First-principles data

compound	space group	system	theory	remark	result
SrTiSn3	P63/mmc	-	HSE06	-	DOS near EF (about ±0.4 eV) 0.507 states/eV per atom
tetragonal HfIr₃Sc₂	P4/mmm	-	TM	doubtful: it includes the strain energy of another functional's geometry	formation enthalpy -0.93 eV/atom
RuRh2Pt	I4/mmm	-	PET-OMat-S (machine-learned potential)	-	V/N 14.3 Å³/atom
monoclinic CaI₄Tl₂(100)	C2/m	13.0 Å film	HSE06	doubtful: the cells may differ in a second way, such as a distortion that only some of them made, so their differences needn't come from the stated change	calculated band gap 3.54 eV
monoclinic NbS₃Te₃W₂	Cm	atomically thin sheet, 3 layers	TASK	doubtful	work function φ 4.76 eV
orthorhombic As₂Ga₂InSb	Imm2	-	PET-MAD-S 1.6 (machine-learned potential)	-	compression modulus 54 GPa
Y3Pt2PdIn2Sn	Amm2	(010) surface, 13.3 Å film	r2SCAN	-	average nearest-neighbor distance ⟨dNN⟩ 2.826 Å; extent of the slab's atomic coordinates along the surface normal 11.63 Å; shortest interatomic distance d_min 2.722 Å
CuAlTe2	-	sheet	HSEsol	-	calculated width of the largest electronic gap close to EF 1.950 eV; calculated HOMO-LUMO gap 1.950 eV
tetragonal Ca₂O₇Ru₂	I4₁/amd	P_O center (next to 2 Ru), 1 in 28	PBEsol	-	DOS near EF (about ±0.4 eV) 0.565 states/eV per atom
tetragonal AlRu₄Ti₅(110)	P4/mmm	6.5 Å film	PBEsol	-	work function φ 4.60 eV
Ti6GaSn2	P31m	neutral C interstitial, 27-atom cell, from the pure elements	r2SCAN	-	formation enthalpy -0.61 eV
rhombohedral CdSe₂Te₃Zn₄(11-20)	R3m	8.4 Å film	Stillinger-Weber (force field)	-	surface energy per unit area 0.69 J/m²
RuO2	P42/mnm	Re substituting for Ru, 1 in 8	HSE06	doubtful: the cells may be in different spin or electronic states, so their differences needn't come from the stated change	DOS near EF (about ±0.4 eV) 0.117 states/eV per atom; spin polarization near EF 53.67 %; net spin magnetization integrated over the cell 0.825 μ_B; max. atomic spin moment ms 1.208 μ_B
CdGeTeO6	P312	N substituting for O, 1 in 18	PBEsol+D3(BJ)	-	net spin magnetization integrated over the cell 1 μ_B; max. atomic spin moment ms 0.307 μ_B
Ge7C	P-43m	-	GFN1-xTB (tight binding)	-	HV (empirical estimate) 5.513 GPa; longitudinal acoustic velocity (polycrystalline average) 5.107 km s⁻¹; transverse acoustic velocity vT in polycrystalline form 2.680 km s⁻¹; θD from elastic constants 322.2 K
orthorhombic Al₄As₃InSb₂(010)	Imm2	8.4 Å film	MACE-MPA-0 (machine-learned potential)	-	surface energy per unit area 0.51 J/m²